Computed values

compound	space group	case	theory	mean atomic volume [Å3/atom]
Ba2O6TiZr	Pmm2, No. 25	(010)-plane biaxial strain: -0.5%	GGA-PBE	14.2